{"formula": "tetragonal CuNiSb", "sg": "P4/nmm, #129", "xc": "HSEsol", "DOS near EF (about ±0.2 eV) [states/eV per atom]": 0.400}
{"formula": "rhombohedral Y2In2Se", "sg": "R-3m, #166", "xc": "r²SCAN+SOC", "DOS near EF (about ±0.2 eV) [states/eV per atom]": 0.225}
{"formula": "hexagonal Ti4CuInC2", "sg": "P-6m2, #187", "xc": "DFT-PBEsol", "DOS near EF (about ±0.2 eV) [states/eV per atom]": 0.764}
{"formula": "tetragonal Nb2GaSb3", "sg": "P-4m2, #115", "xc": "AM05", "DOS near EF (about ±0.2 eV) [states/eV per atom]": 0.306}
{"formula": "orthorhombic BaAgO2", "sg": "Cmcm, #63", "case": "in the BaRhO2 lattice", "xc": "DFT-r2SCAN", "DOS near EF (about ±0.2 eV) [states/eV per atom]": 0.600}
{"formula": "Hf2TaSe4Te2", "sg": "P3m1", "xc": "HSE06+D3(BJ)", "DOS near EF (about ±0.2 eV) [states/eV per atom]": 0.297, "arithmetic mean of the Voigt and Reuss shear moduli [GPa]": 32.56, "Hill-averaged Young's modulus [GPa]": 77.99, "stiffness matrix element C11 [GPa]": 113.6, "stiffness matrix element C12 [GPa]": 20.26, "stiffness matrix element C13 [GPa]": 16.20}
{"formula": "cubic Ca2PdAu", "sg": "Fm-3m, #225", "xc": "OFR2", "DOS near EF (about ±0.2 eV) [states/eV per atom]": 0.467, "mean Fermi velocity ⟨vF⟩ [10⁵ m/s]": 6.906}
{"formula": "orthorhombic SrAgZn2Ga", "sg": "Imm2, #44", "xc": "DFT-HSE06", "DOS near EF (about ±0.2 eV) [states/eV per atom]": 0.346}
{"formula": "Zr2InN MAX phase", "case": "uniaxial [0001] strain of +1.5%, laterally clamped", "xc": "r²SCAN+SOC", "DOS near EF (about ±0.2 eV) [states/eV per atom]": 0.404, "strain energy Es [meV/atom]": 2.841, "stress along the uniaxial loading direction (positive for tension) [GPa]": 3.356}
{"formula": "La2Rh", "sg": "R-3m", "xc": "DFT-HSE06", "DOS near EF (about ±0.2 eV) [states/eV per atom]": 0.894, "mean Fermi velocity ⟨vF⟩ [10⁵ m/s]": 3.742, "arithmetic mean of the Voigt and Reuss shear moduli [GPa]": 13.86, "Hill-averaged Young's modulus [GPa]": 35.73, "stiffness matrix element C11 [GPa]": 64.13, "stiffness matrix element C12 [GPa]": 27.57}
{"formula": "cubic TiAgCu4", "sg": "F-43m, #216", "case": "+4.5% shear, axes [001] and [110]", "xc": "DFT-HSE06", "DOS near EF (about ±0.2 eV) [states/eV per atom]": 0.489, "strain energy Es [meV/atom]": 6.103, "shearing stress [GPa]": 3.282}
{"formula": "tetragonal Fe2Ni3", "sg": "I4/mmm, #139", "xc": "AM05", "DOS near EF (about ±0.2 eV) [states/eV per atom]": 0.757, "spin polarisation near the Fermi level [%]": -53.61, "largest local spin magnetic moment μ_spin [μB]": 2.625}
{"formula": "hexagonal TiPtAl", "sg": "P6_3/mmc, #194", "xc": "DFT (LDA)", "DOS near EF (about ±0.2 eV) [states/eV per atom]": 0.699}
{"formula": "AgAu2", "sg": "C2/m", "xc": "r²SCAN+SOC", "DOS near EF (about ±0.2 eV) [states/eV per atom]": 0.265}
{"formula": "LaPdGe2Si", "sg": "I4mm", "xc": "DFT-r2SCAN", "DOS near EF (about ±0.2 eV) [states/eV per atom]": 0.244, "direction-averaged ωp [eV]": 4.910, "intraband plasma energy for polarisation parallel to the basal plane [eV]": 5.639, "c-axis Drude plasma frequency [eV]": 2.957, "ρ0λ averaged over transport directions [10⁻¹⁶ Ω m²]": 18.75, "product of resistivity and electron mean free path in the ab plane [10⁻¹⁶ Ω m²]": 14.62}
{"formula": "cubic AuSnSb", "sg": "F-43m, #216", "xc": "DFT-HSE06", "remark": "doubtful", "DOS near EF (about ±0.2 eV) [states/eV per atom]": 0.257}
{"formula": "cubic SrCaPtZn", "sg": "F-43m, #216", "xc": "DFT-r2SCAN", "DOS near EF (about ±0.2 eV) [states/eV per atom]": 0.635, "mean Fermi velocity ⟨vF⟩ [10⁵ m/s]": 6.691, "direction-averaged ωp [eV]": 5.880, "ρ0λ averaged over transport directions [10⁻¹⁶ Ω m²]": 10.42}
{"formula": "Ca2La4Pb2ON", "sg": "I4/mmm", "xc": "DFT-PBEsol", "DOS near EF (about ±0.2 eV) [states/eV per atom]": 0.658, "arithmetic mean of the Voigt and Reuss shear moduli [GPa]": 40.77, "Hill-averaged Young's modulus [GPa]": 102.0, "stiffness matrix element C11 [GPa]": 114.6, "stiffness matrix element C12 [GPa]": 59.10, "stiffness matrix element C13 [GPa]": 41.39}
{"formula": "orthorhombic NbCrCo", "sg": "Imma, #74", "case": "P = 12 GPa", "xc": "BEEF-vdW", "DOS near EF (about ±0.2 eV) [states/eV per atom]": 1.365}
{"formula": "orthorhombic RhPt2Zn", "sg": "Cmmm, #65", "case": "-4.5% biaxial strain parallel to (001), zero out-of-plane strain", "xc": "DFT-PBEsol", "DOS near EF (about ±0.2 eV) [states/eV per atom]": 0.706, "mean Fermi velocity ⟨vF⟩ [10⁵ m/s]": 5.307, "strain energy Es [meV/atom]": 122.4, "avg. in-plane stress (+ = tension) [GPa]": -34.26}
{"formula": "tetragonal Ti2Ir", "sg": "I4/mmm, #139", "xc": "r²SCAN+rVV10", "DOS near EF (about ±0.2 eV) [states/eV per atom]": 0.401, "mean Fermi velocity ⟨vF⟩ [10⁵ m/s]": 4.606}
{"formula": "cubic IrRhZnAl", "sg": "F-43m, #216", "case": "(110) biaxial strain, ε = -0.8%", "xc": "DFT-HSE06", "DOS near EF (about ±0.2 eV) [states/eV per atom]": 0.188, "mean Fermi velocity ⟨vF⟩ [10⁵ m/s]": 12.10, "strain energy Es [meV/atom]": 2.371, "avg. in-plane stress (+ = tension) [GPa]": -3.644}
{"formula": "Mg2LiNi", "sg": "P4/mmm", "case": "on the lattice of Mg2PdNi", "xc": "WC", "DOS near EF (about ±0.2 eV) [states/eV per atom]": 0.469, "largest local spin magnetic moment μ_spin [μB]": 0.000}
{"formula": "rhombohedral InGa2BSb4", "sg": "R3m, #160", "xc": "HISS", "DOS near EF (about ±0.2 eV) [states/eV per atom]": 0.028}